Simulation summary

With r2SCAN+rVV10, we obtain for the Ir(111) surface carrying 3.9 adsorbed sulfur atoms per nm², with no termination before adsorption (0.76 nm² slab cell) (remark: this method missed its lab check on level shifts) an electronic work function of 5.24 eV and a ΔΦ relative to the unmodified surface of -0.41 eV.

Calculations on SiH3 on Ti5Si3(0001) with mixed Si/Ti termination (slab cell with a surface area of 1.44 nm²) with rev-vdW-DF2 (remark: the program warned about an electronic state) yield a work function for an areal density of 6.3 adsorbates per nm² of 4.49 eV and a mean net charge per adsorbate from Bader analysis, coverage 6.3 per nm² of -0.49 e.

Calculations on the clean (110) surface of RuAl (1.00 nm² slab cell) with rev-vdW-DF2//r2SCAN+rVV10 (remark: r2SCAN+rVV10's magnetism here may be an artefact) yield an electronic work function of 4.93 eV.

Calculations on pseudomorphic Rh/Ag(100) (1 monolayer) with r2SCAN+rVV10 yield an electronic work function (EWF) of 5.14 eV, a shortest interfacial bond length to substrate Ag of 2.79 Å, a Bader atomic charge averaged over the first layer of -0.06 e, an unsigned Hirshfeld spin moment per atom in the outermost layer of 1.17 μB and a d-band center of the top layer relative to the Fermi level of -1.30 eV.

With rev-vdW-DF2, we obtain for an adsorbed layer of CHC on Si-terminated MnP-type RhSi(011), indexed with b < a < c (slab cell with a surface area of 1.58 nm²) (remark: the surface itself rearranges; at best metastable in rev-vdW-DF2) a work function for an areal density of 12.6 adsorbates per nm² of 3.45 eV and a mean net charge per adsorbate from Bader analysis, coverage 12.6 per nm² of -0.81 e.

Calculations on the SiF adlayer on the Si-terminated Mo3Si(110) surface (slab cell with a surface area of 1.35 nm²) with rev-vdW-DF2 yield a work function for an areal density of 8.9 adsorbates per nm² of 6.32 eV, a mean net charge per adsorbate from Bader analysis, coverage 8.9 per nm² of -0.03 e, a work function for an areal density of 11.8 adsorbates per nm² of 6.51 eV and a mean net charge per adsorbate from Bader analysis, coverage 11.8 per nm² of -0.01 e.

Calculations on an unsupported 0.66-nm-thick nanosheet with (100) faces, made of Nb [#229] (4-atomic-layer-thick film) with RPBE on rescaled r2SCAN geometries (remark: this method missed its lab check on elements' work functions) yield a workfunction ϕ of 3.44 eV.

Calculations on a free-standing 1.42 nm thick (100) film of Mo [Im-3m] (9 atomic layers) with PBEsol on rescaled r2SCAN geometries (remark: this method missed its lab check on elements' work functions) yield a workfunction ϕ of 4.00 eV.

Calculations on one Au atom on free-standing pristine graphene, at 2% biaxial tension (where it lands, in a periodic sheet of 72 atoms) with r2SCAN+rVV10 yield a work function of the face carrying the atom of 4.72 eV.

With r2SCAN+rVV10, we obtain for one Zn atom on free-standing graphene with a Stone-Wales defect (adsorption geometry, 72-atom sheet under periodic boundary conditions) a work function of the face carrying the atom of 4.38 eV.

Calculations on an atomic C adlayer on the Sc/Si-terminated ScSi(010) surface (c < a < b) (slab cell with a surface area of 1.16 nm²) with rev-vdW-DF2 (remark: lies above a mixture of thinner and denser layers in rev-vdW-DF2) yield a work function for an areal density of 3.4 adsorbates per nm² of 3.68 eV, a mean net charge per adsorbate from Bader analysis, coverage 3.4 per nm² of -2.25 e, a work function for an areal density of 5.2 adsorbates per nm² of 3.82 eV and a mean net charge per adsorbate from Bader analysis, coverage 5.2 per nm² of -2.19 e.

With r2SCAN+rVV10, we obtain for initially bare Al(111), after adsorbing 3.6 F per nm² (0.83 nm² cell) (remark: a rebuilt layer, which a real surface needn't reach; this method missed its lab check on level shifts) an electronic work function of 4.92 eV and a ΔΦ relative to the unmodified surface of 0.73 eV.